Calculated properties

## adsorbed layer of SiH on Si-terminated Mo5Si3(110), slab area 1.01 × 10⁻¹⁴ cm² per cell
rev-vdW-DF2 results
work function (12.9 per nm²): 4.38 eV
mean Bader charge per adsorbate (12.9 per nm²): 0.00 e